Calculated properties

1. Y5AuTe4 (space group I4/m), (001) surface, 9.1 Å film: HSEsol WF 3.27 eV
2. TaOsSb, (110) film, about 13 Å thick (on the ordered crystal's own axes), with Bi for the outermost Sb: PBEsol WF 4.25 eV
3. ordered W₀.₅Mo₀.₅Ge₂(1 1 0) surface (space group P4/mmm), 7.0 Å film: PBEsol WF 4.44 eV
4. CaAu2AgAl2 (space group P-3m1), (11-20) surface, 8.9 Å film: r2SCAN WF 4.17 eV